Computed values

amorphous Al2O3 with 7.2 OH per nm², reaction [C2H5O]* + MoOCl4 → Cl* + [C2H5O]MoOCl3 at a full inhibitor layer of ethanol (bound by EtOH + OH* → C2H5O* + H2O; 5.4 per nm²), 1.11 nm² cell, gas at 10 Pa by transition-state theory on r²SCAN+rVV10 (remark: not checked against measurements; from a constrained structure, not a true saddle; one patch of a glass that a learned potential made; the slab has a lower form; with estimated vibrations) => common logarithm of the net per-site reaction rate in s⁻¹ at 250 °C, competition from other reactions ignored 1.2, common logarithm of the net per-site reaction rate in s⁻¹ at 400 °C, competition from other reactions ignored 0.9, common logarithm of the net per-site reaction rate in s⁻¹ at 550 °C, competition from other reactions ignored 0.8